First-principles data

RbLa(SO4)2 (space group P2/c, #13) / r2SCAN meta-GGA / formation energy: -2.27 eV per atom
LaIn2Sb2 (space group Cmcm, #63) / r²SCAN+rVV10 / plasma frequency: 4.35 eV / rms Fermi velocity: 8.84 ×10⁵ m/s / resistivity times mean free path: 24.9 ×10⁻¹⁶ Ω m² / lowest plasma frequency: 1.27 eV / highest plasma frequency: 5.32 eV / resistivity times mean free path along best axis: 16.0 ×10⁻¹⁶ Ω m²
PbSe (space group I4/mmm) / r²SCAN+rVV10 / hole mass (in the ab plane): 0.19 m_e / hole mass (along c): 0.61 m_e [experimental value: PbSe (Fm-3m): hole mass 0.34 m_e (300 K)]
GdBiO4 (space group P21/c), 155Gd Mössbauer spectrum / r2SCAN meta-GGA / isomer shift against a source in SmPd3 (Gd): 0.53 mm/s / quadrupole coupling (Gd): 4.70 mm/s / field gradient Vzz (Gd): 10.7 ×10²¹ V/m² / field gradient's asymmetry (Gd): 0.66
KAgPuBr5 (space group C2/c, #15) / r²SCAN+rVV10 shifted to the HSE06 gap / refractive index at long wavelengths: 1.77 / electronic permittivity: 3.15 / refractive index at 589 nm: 1.81 / birefringence at long wavelengths: 0.013 / birefringence at 589 nm: 0.012 / Abbe number: 31
RhAsS (space group Pca21, #29) / r2SCAN meta-GGA / hole mass (along b): 0.51 m_e / hole mass (along a): 0.55 m_e / hole mass (along c): 0.67 m_e
Gd5O4(SeO3)2Br3 (space group C2/m, #12) / r²SCAN shifted to the HSE06 gap / refractive index at 589 nm (at 30° from c): 1.96 / refractive index at 589 nm (along b): 2.02 / refractive index at 589 nm (at 28° from a): 2.06
Mo2RuAl (space group Immm, #71) / r2SCAN meta-GGA / quadrupole coupling size (Ru): 73.7 MHz / highest NQR line (Ru): 20.3 MHz / field gradient Vzz (Al): -0.65 ×10²¹ V/m² / field gradient's asymmetry (Al): 0.99 / quadrupole coupling size (Al): 2.32 MHz / highest NQR line (Al): 0.614 MHz
Cs2RbRuO4 (space group C2, #5) / r2SCAN meta-GGA / largest spin moment within a sphere: 0.47 μB
La4Zn2InAl (space group R-3m, #166) / r2SCAN meta-GGA / interband ε2 (3 eV): 9.7 / interband ε2 (5 eV): 5.7
Sc3B4 (space group Immm, #71) / r2SCAN meta-GGA / nearest neighbours (B–B): 1.82 Å / nearest neighbours (Sc–B): 2.50 Å
PNH3F5 (space group P21/c, #14) / r²SCAN+rVV10 / mean Bader basin volume (P): 2.3 Å³ / mean Bader basin volume (N): 11.8 Å³ / mean Bader basin volume (H): 2.6 Å³ / mean Bader basin volume (F): 13.2 Å³
Mn3RuIr12 (space group P4/mmm, #123), 99Ru Mössbauer parameters / r2SCAN meta-GGA / isomer shift against Ru metal (Ru): -0.17 mm/s / quadrupole coupling (Ru): -0.02 mm/s
Ba2LaFe3O9 (space group P-3m1, #164) / r²SCAN+U / mean Bader charge (Ba): 1.57 e / mean Bader charge (La): 2.20 e / mean Bader charge (Fe): 1.92 e / mean Bader charge (O): -1.23 e
CsLa3F10 (space group Fm-3m) / r2SCAN meta-GGA / bulk modulus: 76 GPa
AgSn2BrCl4 (space group C2/m, #12) / r²SCAN+rVV10 / electron mass (along b): 0.43 m_e / electron mass (at 6° from c): 0.51 m_e / electron mass (at 6° from the normal to the bc plane): 1.3 m_e
Ca2MnNbO6 (space group P21/m, #11) / r²SCAN+U / elastic constant (C11): 251 GPa / elastic constant (C12): 101 GPa / elastic constant (C13): 111 GPa / elastic constant (C22): 301 GPa / elastic constant (C23): 99.6 GPa / elastic constant (C33): 259 GPa
Rb2Co2PaO6 (space group Cm, #8) / r²SCAN+U / net spin moment (with spin-orbit coupling): 0.99 μB per formula unit
TiNb4V (space group P-1) / r2SCAN meta-GGA / shear modulus: 26.8 GPa / Young's modulus: 75.4 GPa / Poisson ratio: 0.41 / density: 7.53 g/cm³ / hydrostatic bulk modulus: 132 GPa / universal anisotropy index: 1.5
RhPdAuSn (space group F-43m, #216) / r2SCAN meta-GGA / formation energy: -0.29 eV per atom
Ba2Ru2Ge2C (space group C2/m, #12) / r2SCAN meta-GGA / electrons per atom (filled shells, Ge 4p): 3.2 / band centre from the Fermi level (filled shells, Ge 4p): -2.45 eV / electrons per atom (filled shells, C 2p): 3.1 / band centre from the Fermi level (filled shells, C 2p): -3.81 eV
Ba3Er2Cu2PtO10 (space group C2/m) / r2SCAN meta-GGA / elastic constant (C44): 55.4 GPa / elastic constant (C55): 65.0 GPa / elastic constant (C66): 43.3 GPa / elastic constant (C15): -24.7 GPa / elastic constant (C25): 2.4 GPa / elastic constant (C35): -3.0 GPa
Y2Pt4Zn5 (space group Fmmm, #69) / r2SCAN meta-GGA / volume: 17.9 Å³ per atom
CoRhF6 (space group C2) / HSE06 hybrid DFT / computed band gap: 0.97 eV